Q: What does DFT (PBEsol) give for Sr2CaAl3 (P4/mmm)?
A: The bulk modulus is 35 GPa.

Q: What does DFT (PBEsol) give for CsKYInCl6 (R3)?
A: The bulk modulus is 16 GPa.

Q: What does DFT (PBEsol) give for Cs2PdF6 (cesium palladium fluoride) (Fm-3m)?
A: The bulk modulus is 17 GPa.

Task: estimate the PET-OMAD-S+D3(BJ) (machine-learned potential) result for ordered Mg0.2Cd0.8Se0.2S0.8 (I-4).
Answer: bulk modulus 62 GPa

Task: estimate the DFT (PBEsol) result for LiScTe2 (R-3m).
Answer: bulk modulus 39 GPa

Task: estimate the DFT (PBEsol) result for LaYAg2Te4 (lanthanum yttrium silver telluride) (P21).
Answer: bulk modulus 43 GPa

Task: estimate the rVV10 result for HfTaSe2Te2 (P2/m).
Answer: bulk modulus 34 GPa

Q: What does PET-OMat-S (machine-learned potential) give for Sr3La3AlGa2Si3 (C2)?
A: The bulk modulus is 46 GPa.

Task: estimate the DFT (PBEsol) result for NaCa2InCl6 (R3).
Answer: bulk modulus 26 GPa

Q: What does SevenNet-l3i5+D3(BJ) (machine-learned potential) give for In6NP4As (R3)?
A: The bulk modulus is 59 GPa.

Q: What does PET-MAD-S 1.6 (machine-learned potential) give for FrCsBr2Cl2 (P-1)?
A: The bulk modulus is 13 GPa.

Task: estimate the PET-OMat-S (machine-learned potential) result for intermetallic NbIrZn (P-62m).
Answer: bulk modulus 193 GPa

Q: What does DFT (PBEsol) give for Pb2SnSSe2 (Imm2)?
A: The bulk modulus is 56 GPa.

Task: estimate the PET-MAD-S 1.6+D3(BJ) (machine-learned potential) result for ordered In0.5Sc0.5N (I-42d).
Answer: bulk modulus 138 GPa

Q: What does DFT (PBEsol) give for Nb4Rh4Bi3Sb (P-43m)?
A: The bulk modulus is 151 GPa.

Q: What does MACE-MPA-0 (machine-learned potential) give for Nb4CN3 (P2/m)?
A: The bulk modulus is 334 GPa.

Task: estimate the DFT (PBEsol) result for SrNiCu2 (R-3m).
Answer: bulk modulus 70 GPa

Task: estimate the PET-MAD-S 1.6 (machine-learned potential) result for intermetallic Cu2Zn3 (R-3m).
Answer: bulk modulus 111 GPa

Task: estimate the PET-OMat-S (machine-learned potential) result for ordered IrPTe0.25S0.75 (R3).
Answer: bulk modulus 175 GPa

Q: What does DFT (PBEsol) give for intermetallic Ti4RhIn (P4/mmm)?
A: The bulk modulus is 135 GPa.

Task: estimate the DFT (PBEsol) result for intermetallic VFe4AlPb2 (R-3m).
Answer: bulk modulus 188 GPa

Q: What does MACE-MPA-0 (machine-learned potential) give for Sr2SiO4 (strontium orthosilicate) (I4/mmm)?
A: The bulk modulus is 129 GPa.

Q: What does rVV10 give for AuSeCl (P-1)?
A: The bulk modulus is 23 GPa.

Q: What does PET-OMAD-S (machine-learned potential) give for Al2CO (aluminum monoxycarbide) (I-42d)?
A: The bulk modulus is 158 GPa.

Q: What does rVV10 give for Hf2SnS3Se3 (P3m1)?
A: The bulk modulus is 37 GPa.

Task: estimate the MACE-MPA-0 (machine-learned potential) result for CaLaPdAu (Amm2).
Answer: bulk modulus 55 GPa

Task: estimate the DFT (PBEsol) result for LiZnP (lithium zinc phosphide) (P4/nmm).
Answer: bulk modulus 55 GPa

Q: What does SevenNet-0 (machine-learned potential) give for intermetallic WAgNi4 (F-43m)?
A: The bulk modulus is 214 GPa.

Q: What does PET-OMat-S (machine-learned potential) give for Mg3BN3 (magnesium boron nitride) (P4/mmm) (relaxed from P4/mmm)?
A: The bulk modulus is 111 GPa.

Task: estimate the DFT (PBEsol) result for ordered Ga0.5Al0.5BAs2 (Cm).
Answer: bulk modulus 96 GPa

Q: What does DFT (PBEsol) give for Ca2RhAuN (P4/mmm)?
A: The bulk modulus is 90 GPa.

Q: What does r2SCAN meta-GGA give for K3Na3O2S (Cm)?
A: The bulk modulus is 22 GPa.